Simulation summary

compound & space group & system & theory & remark & specific surface energy [J/m²] \\
\hline
Au₂CuNi₃Sn₆ (101̄0) surface & P3̄1m & 12.2 Å slab & r2SCAN+rVV10 & - & 1.3 \\
BiMoTi₄ (010) surface & C2/m & 6.8 Å slab & MS-B86bl & doubtful: it includes the strain energy of another functional's geometry & 1.9 \\
CdHg₂STe₂ (100) surface & Cmc2₁ & 13.3 Å slab & MS2 & doubtful: it includes the strain energy of another functional's geometry & 0.1 \\
In₄Sc₅Zr (110) surface & P4/mmm & 9.3 Å slab & vdW-DF3-opt1 & doubtful: it includes the strain energy of another functional's geometry & 1.3 \\
HfO₄W (100) surface & P4/nmm & 3.5 Å slab & DFT-r2SCAN & doubtful: the cells may differ in a second way, such as a distortion that only some of them made, so their differences needn't come from the stated change & 1.1 \\
CoCu₂Pt (100) surface & I4/mmm & 3.6 Å slab & MS-B86bl & doubtful: it includes the strain energy of another functional's geometry & 1.8 \\
Cd₂HgS₃ (112̄0) surface & P3m1 & 4.1 Å slab & SCAN & doubtful: it includes the strain energy of another functional's geometry & 0.3 \\
AlIn₂La₆ (101̄0) surface & P6̄2m & 7.3 Å slab & DFT-HSE06 & doubtful: it includes the strain energy of another functional's geometry & 0.9 \\
Au₃GeSc₄ (101̄0) surface & R3̄m & 6.8 Å slab & DFT (LDA) & doubtful: it includes the strain energy of another functional's geometry & 1.6 \\
OSc (112̄0) surface & R3̄m & 6.6 Å slab & WC & doubtful: it includes the strain energy of another functional's geometry & 1.2 \\
BaSr2FeO5 & Immm & (010) surface, 11.7 Å film & DFT (LDA) & doubtful: it includes the strain energy of another functional's geometry & 1.5 \\
CuIn₂Ni₂ (112̄0) surface & P3m1 & 8.4 Å slab & DFT-HSE06 & doubtful: it includes the strain energy of another functional's geometry & 1.1 \\
Al2Se3 & Imm2 & (110) surface, 14.5 Å film & DFT-PBEsol & - & 0.4 \\
Au2Ag & I4/mmm & (001) surface, 12.3 Å film & DFT-r2SCAN & - & 0.9 \\
ordered Hg₀.₂Zn₀.₈Se₀.₂Te₀.₈ (010) surface & Cm & 6.4 Å slab & r2SCAN+rVV10 & - & 0.4 \\
K2Na2HgAs2 & R-3m & (11-20) surface, 5.3 Å film & DFT-PBEsol & - & 0.2 \\